crystal & symmetry & theory & magnetization M [Bohr magnetons per atom] \\
\hline
rhombohedral Hf2C & R-3m, rhombohedral & r2SCAN+D4 & 0.00 \\
GeAs & R3m & r2SCAN meta-GGA & 0.00 \\
trigonal HgCuKSiTe4 & P3_1, trigonal & r2SCAN meta-GGA & 0.00 \\
monoclinic Zn6TlRb3O8 & P2_1, monoclinic & r2SCAN meta-GGA & 0.00 \\
tetragonal Cu3CoZr4Si4As4 & P-42m, tetragonal & r2SCAN meta-GGA & 0.10 \\
rhombohedral GaSc3O6 & R-3, rhombohedral & r2SCAN meta-GGA & 0.00 \\
orthorhombic AlIn2N3 & Cmc2_1, orthorhombic & r2SCANh & 0.00 \\
Os4Si3 & Pnma & DFT (PBEsol) & 0.00 \\
rhombohedral Rh3AlCo2S8 & R-3m, rhombohedral & r2SCAN+rVV10 & 0.00 \\
orthorhombic GaCuS2 & Pca2_1, orthorhombic & r2SCAN meta-GGA & 0.00 \\
cubic SnCuMg & F-43m, cubic & DFT (PBEsol) & 0.00 \\
orthorhombic LiSiAsTe & Pca2_1, orthorhombic & r2SCAN meta-GGA & 0.00 \\